Crystal & Space group & System & Method & ¹⁷O A-tensor eigenvalue of smallest magnitude [MHz] & Intermediate-magnitude principal value of the ¹⁷O hyperfine tensor [MHz] & ¹⁷O A-tensor eigenvalue of largest magnitude [MHz] & Core spin-polarisation contribution to A_iso(¹⁷O) [MHz] \\
\hline
monoclinic HfO2 & - & nickel on the hafnium site, charge -2, spin 1, about C1 symmetry, nucleus: O with 2 Hf at 1.99 to 2.01 Å and 1 Ni at 2.05 Å, 2.05 Å from the atom with the most spin & hybrid DFT (HSE06) & -14.1 & -14.4 & -30.8 & 3.69 \\
alpha-Al2O3 & R-3c & nitrogen interstitial, charge 0, spin 1/2, about C1 symmetry, nucleus: O with 4 Al at 1.81 to 2.04 Å, 3.3 Å from the atom with the most spin & hybrid DFT (HSE06) & -7.97 & -8.02 & -22.8 & 3.69 \\